Q: What does PBE give for WC (P63/mmc)?
A: The electronic density of states near the Fermi level (within about 0.2 eV) is 0.279 states/eV per atom.

Q: What does HSE06@PBE give for the (001) surface of rock-salt YN (Fm-3m) (7.3 Å film)?
A: The theoretical E_gap is 1.49 eV.
In the lab, bulk YN (Fm-3m) shows a band gap of 1.5 eV.

Task: estimate the PET-OMat-S (machine-learned potential) result for the tetragonal LaOCl(100) surface (12.4 Å thin film).
Answer: surface energy σ 0.59 J/m2

Task: estimate the PBE result for substitutional Na on the K site (Na_K) in cubic NbTaK2O6 (Fm-3m) (1 of 6 replaced).
Answer: ΔE_sub 0.14 eV